Computed values

Task: estimate the r2SCAN+SOC result for Mo2Ru2CN in Imm2.
Answer: density of states within about 0.2 eV of the Fermi energy 0.648 states/eV per atom

Task: estimate the PBEsol result for Zn6S5Te in Cm.
Answer: heat of formation -0.72 eV per atom

Task: estimate the HSE06 result for CaO2 in Immm (-2.25% (100) biaxial strain, out-of-plane dimension fixed).
Answer: calculated minimum direct band gap 4.675 eV

Q: What does optB88-vdW give for Mo3WO8 in Pm-3m (remark: doubtful: a missing or small moment may come from starting with too little spin, or none)?
A: The heat of formation is -1.92 eV per atom.

Task: estimate the HSE06 result for Ca2LaBiO6 in R-3 (remark: without LO-TO splitting).
Answer: maximum zone-center phonon frequency (no LO-TO splitting) 643 cm^-1

Q: What does r²SCAN give for HfZrGeP in R3m?
A: The ρλ figure of merit for basal-plane transport is 15.23 10⁻¹⁶ Ω m² and the c-axis resistivity–mean free path product is 22.24 10⁻¹⁶ Ω m².

Q: What does LDA give for ScPdNi4 in F-43m (-3% uniaxial strain along [110])?
A: The density of states within about 0.2 eV of the Fermi energy is 1.163 states/eV per atom, the strain energy is 9.412 meV atom⁻¹ and the applied uniaxial stress (σ > 0 for tension) is -8.659 GPa.

Task: estimate the PET-OMat-S (machine-learned potential) result for Zr2TiPdSi4 in Pm (remark: without LO-TO splitting).
Answer: maximum zone-center phonon frequency (no LO-TO splitting) 397 cm^-1

Task: estimate the LDA result for Hf2TeSe in Pc.
Answer: atomic volume 20.7 Å³/atom

Task: estimate the GW (G0W0 from HSE06) result for Ga4CO4 in I-4.
Answer: calculated VBM–CBM gap 4.34 eV

Task: estimate the SevenNet-0 (machine-learned potential) result for RuRh2Zn in I-4m2.
Answer: wavenumber of the lowest-lying optical phonon at the Brillouin zone centre (negative if imaginary) 65.19 cm^-1

Q: What does r2SCAN+D3(BJ)-ATM give for LiZnPO4 in I-4 (uniaxially strained by +1% along [100])?
A: The relative permittivity εr (electronic contribution, averaged over directions) is 2.593 and the directionally averaged long-wavelength refractive index is 1.610.

Task: estimate the PBEsol result for CdIn2SnN4 in I-42m (same cell size and shape as CdIn2GeN4).
Answer: wavenumber of the lowest-lying optical phonon at the Brillouin zone centre (negative if imaginary) 101.5 cm^-1

Q: What does r²SCAN give for Sr4SnTe5 in I4/mmm (uniaxially strained by -1.5% along [001]) (remark: without LO-TO splitting)?
A: The maximum zone-center phonon frequency (no LO-TO splitting) is 150 cm^-1.

Q: What does r²SCAN give for Ga4Se3S2 in C2/m?
A: The Ga-site bond length averaged over the 6 nearest neighbours is 2.626 Å.

Task: estimate the MACE-MPA-0 (machine-learned potential) result for NaTl3Br4 in Cmmm (uniaxially strained by +1% along [010]).
Answer: strain energy 0.359 meV atom⁻¹ and applied uniaxial stress (σ > 0 for tension) 0.311 GPa